DFT results

ordered TaI3.5Br0.5 (Cm) by r2SCAN+rVV10 → V/N 35.2 Å3/atom